First-principles data

Formula; Symmetry; Theory; Result
Y3CBiN; P-3m1; r2SCAN; principal EFG component V_zz at the N site 0.04 ×10²¹ V/m²
Rb2TcBr5Cl; I4mm; r²SCAN+rVV10; "principal EFG component V_zz at the Rb site 0.40 ×10²¹ V/m²; rubidium electric field gradient (EFG) asymmetry parameter 0.11; abs(C_Q) for Rb 1.31 MHz; frequency of the uppermost Rb NQR line 0.655 MHz; principal EFG component V_zz at the Tc site -1.58 ×10²¹ V/m²; technetium electric field gradient (EFG) asymmetry parameter 0.01"
thallium copper telluride TlCu₂Te₂; I4/mmm; r2SCAN; "principal EFG component V_zz at the Tl site -0.49 ×10²¹ V/m²; thallium electric field gradient (EFG) asymmetry parameter 0.00; principal EFG component V_zz at the Cu site 0.81 ×10²¹ V/m²; copper electric field gradient (EFG) asymmetry parameter 0.00; abs(C_Q) for Cu 4.33 MHz; frequency of the uppermost Cu NQR line 2.17 MHz"
Na2PdCl5; Cmcm; r²SCAN+rVV10; "principal EFG component V_zz at the Na site 0.80 ×10²¹ V/m²; sodium electric field gradient (EFG) asymmetry parameter 0.26; abs(C_Q) for Na 2.01 MHz; frequency of the uppermost Na NQR line 1.02 MHz"